- Cs₂MnBr₆ [Fm-3m, #225]: hybrid DFT (HSE06) formation energy per atom -1.35 eV/atom
- MgPt₅Pd₂ [I4/mmm, #139]: DFT (r2SCAN) formation energy per atom -0.35 eV/atom